First-principles data

Compound; Symmetry; System; Method; Remark; CBM effective mass [mₑ]
GaB4N5; R3m; +2% biaxial strain in the (10-10) plane; GFN1-xTB (tight binding); doubtful: the gap is so narrow that the bands may be inverted; 2.11
Li₂NbBiO₆; R3; (0001) biaxial strain, ε∥ = -1.5%, ε⊥ = 0; PBE; -; 0.65
tetragonal zirconium oxide sulfide; -; (110) biaxial strain, ε∥ = -3.6%, ε⊥ = 0; GLLB-SC; -; 0.38
CdInGaO4; Imma; -2.25% biaxial strain in the (100) plane; LDA; -; 0.16
hexagonal CsMgCl3; P63/mmc; +1% biaxial strain in the (0001) plane, other dimensions held; r2SCAN; -; 0.39
Mg₂TiSiO₆; R3; (101̄0) in-plane biaxial strain of -0.8%; LDA; -; 2.06
Al8P7As; R3m; -; LDA; -; 0.31
WMo₃S₈; Imm2; (010) in-plane biaxial strain of +2.4%; r2SCAN; -; 0.60
NaAuRe₂O₈; I4̄; pressurized to 1.5 GPa; PBE; -; 0.75
BaZnCO₃F₂; P6₃/m; -; PBEsol; -; 0.53
Zn₇S₂Se₅; R3m; -; LDA; -; 0.11
Ga7PAs6; R3; -; PBEsol; -; 0.04